First-principles data

Crystal; Symmetry; System; Method; Remark; Energy relative to the I212121 order [meV/atom]
CuAlSTe; No. 40; -; rVV10; doubtful: it includes the strain energy of another functional's geometry; 40.23
CdSnAsP; No. 5; C2 order with 67% unlike pairs; r²SCAN; -; 0.000